First-principles data

r²SCAN predicts that an O atom (bonded to 1 In, 1 Ga and 1 Zn at 1.82 to 2.06 Å) in InGaZnO<sub>4</sub> (amorphous, low density, 5.24 g/cm³) (defect-free, quenched sample 5) (remark: such values missed their lab check; a learned potential made the glass) has a ¹⁷O quadrupole coupling constant (C_Q) of 4.74 MHz and an asymmetry η<sub>Q</sub> of the quadrupole coupling tensor of 0.49.